Sc2Zr2Ag (I4/mmm) by r²SCAN -> theoretical Eg 0.00 eV
Ti2CuGe (P4/mmm), +1% equibiaxial strain in (001) by HSE -> theoretical Eg 0.00 eV
BaPt3B2 (P6/mmm) by TM -> theoretical Eg 0.00 eV
Li2CdSiSe4 (I-4) by OFR2 -> theoretical Eg 2.65 eV
ScNbAs (P4/nmm) by HSE -> theoretical Eg 0.00 eV
Na2TaBiO6 (R3), +0.8% equibiaxial strain in (10-10) by HSE -> theoretical Eg 2.63 eV
SnGe3S8 (P-4) by evGW0@r2SCAN -> theoretical Eg 3.91 eV
YInSSe (R3m) by HSEsol -> theoretical Eg 1.11 eV
Sr4SiGeO8 (F222) by HSE -> theoretical Eg 5.35 eV
RbTlS5 (Cm) by HSE -> theoretical Eg 2.38 eV
NbAgRu (P63/mmc), lattice fixed to that of NbCuAg by r2SCAN-L -> theoretical Eg 0.00 eV
In4PAs2Sb (P-4m2) by HISS -> theoretical Eg 0.75 eV
Ba2GaO3Br (P4/nmm) by r²SCAN -> theoretical Eg 2.26 eV
ZrPtSn (P-62m) by HSE -> theoretical Eg 0.00 eV
Mg2Zn2STe3 (Pmm2), +2% uniaxial strain along [100] by HSEsol -> theoretical Eg 1.98 eV
ScSnTe3 (P-31m) by DD-r2SCANH -> theoretical Eg 0.91 eV